DFT results

Crystal & Space group & Case & Method & Remark & Result \\
\hline
Mn8Ge & I4/mmm & - & r2SCAN & - & volume 14.3 Å³/atom \\
reedmergnerite (NaSi3BO8) & - & - & r2SCAN+rVV10 & - & formation energy -2.89 eV/atom \\
CsNdS2 & R-3m & - & r2SCAN & - & electronic permittivity by r2SCAN 4.66 \\
Pb2Se3 & C2/m & - & r2SCAN+rVV10 & - & volume 29.6 Å³/atom \\
Li2FeAlO4(0 1 1) slab & Pc & - & r2SCAN+U & may be polar & surface energy 1.51 J/m2 \\
FeCoB8 & Pmn21 & - & r2SCAN & - & largest atomic moment 0.85 μB; magnetisation 0.24 T; size of the spin polarisation at Fermi level 47 %; lead of parallel spins over the best other order 26 meV per magnetic atom \\
Mn17Ge3As4 & P4mm & - & r2SCAN & - & net magnetic moment 0.21 μB/atom \\
TaCoAl & Imma & - & r2SCAN & - & formation energy -0.37 eV/atom \\
Zr13Pd10Cu3Sn13 & P1 & - & r2SCAN & - & net magnetic moment 0.00 μB/atom \\
KTl3MnV2TeO12 & P1 & - & a learned potential, on slabs that it relaxed and DFT didn't & - & mean surface energy of the equilibrium shape, from slabs that a learned potential relaxed and DFT didn't 0.40 J/m²; share of the equilibrium shape on its main form of face, from slabs that a learned potential relaxed and DFT didn't 42 %; flatness of the equilibrium shape, from slabs that a learned potential relaxed and DFT didn't 2.03; elongation of the equilibrium shape, from slabs that a learned potential relaxed and DFT didn't 1.26; sphericity of the equilibrium shape, from slabs that a learned potential relaxed and DFT didn't 0.79 \\
Cs4Li3TaAs4 & I-42m & - & HSE06 & - & calculated band gap 1.77 eV \\
SrPbAl4O2(BO3)4 & P-1 & - & r2SCAN & - & mean surface energy of the equilibrium shape 0.45 J/m²; share of the equilibrium shape on its main form of face 42 %; flatness of the equilibrium shape 1.4; elongation of the equilibrium shape 2.86; sphericity of the equilibrium shape 0.73; formation energy of a 5 nm particle -2.773 eV per atom \\
HfSn3O8 & Pmn21 & - & r2SCAN & - & density 7.51 g/cm³; energy above competing phases 11 meV/atom; cohesive energy 5.58 eV/atom \\
Ba4Ce2BiNbO12(0001) slab & R-3 & - & r2SCAN & - & ionization energy 3.30 eV \\
PtSnSbS4Cl3 & P-1 & Ga substituting for Sn & the study of a defect (r2SCAN+rVV10, along one configuration coordinate) & - & room-temperature width of the acceptor's emission band 0.36 eV; defect's Huang-Rhys factor 17.1 \\
MoS2 & P-62c & - & HSE06 & - & calculated least direct gap 1.81 eV \\